compound & space group & system & method & result \\
\hline
ordered Ba$_{0.25}$Sr$_{0.5}$Ca$_{0.25}$Se & P2/m, monoclinic & - & r2SCAN+rVV10 & rms displacement of Ba along the a axis at 298 K 0.094 Å; r.m.s. amplitude of vibration of barium parallel to the b axis at 298 K 0.092 Å; r.m.s. amplitude of thermal vibration of Ba along the c-axis at T = 298 K 0.095 Å; rms displacement of Sr along the a axis at 298 K 0.098 Å; r.m.s. amplitude of vibration of strontium parallel to the b axis at 298 K 0.097 Å; r.m.s. amplitude of thermal vibration of Sr along the c-axis at T = 298 K 0.099 Å \\
BaGeB$_2$Se$_6$ & P1, triclinic & holes & HSE06+SOC & (PF/τ)_max (300 K) 13 ×10¹⁰ W/(m K² s); (PF/τ)_max (600 K) 25 ×10¹⁰ W/(m K² s); (PF/τ)_max (900 K) 29 ×10¹⁰ W/(m K² s) \\
KSnAs & P6$_3$mc, hexagonal & at 300 K & r2SCAN+rVV10 & upper cut-off frequency enclosing 50% of the integrated spectral thermal conductivity κ(ω) for 100 nm grains 51 cm-1; upper cut-off frequency enclosing 90% of the integrated spectral thermal conductivity κ(ω) for 100 nm grains 104 cm-1 \\
AsPO$_4$ & Pnma, orthorhombic & - & r2SCAN+rVV10 & rms displacement of O along the a axis at 298 K 0.109 Å; r.m.s. amplitude of vibration of oxygen parallel to the b axis at 298 K 0.105 Å; r.m.s. amplitude of thermal vibration of O along the c-axis at T = 298 K 0.111 Å \\